| compound | space group | case | theory | isotropic ¹³C hyperfine coupling a [MHz] | axial ¹³C hyperfine coupling b (A∥ = a + 2b) [MHz] | net spin on the atom (in its Voronoi cell) [electrons] |
|---|---|---|---|---|---|---|
| C | Fd-3m | Be on C's site, charge 0, spin 1, about Cs symmetry, nucleus: C with 4 C at 1.54 Å, 4.45 Å from the atom with the most spin, mean of 2 alike | DD-PBE0 on HSE06 geometries | 4.04 | 1.43 | 0.019 |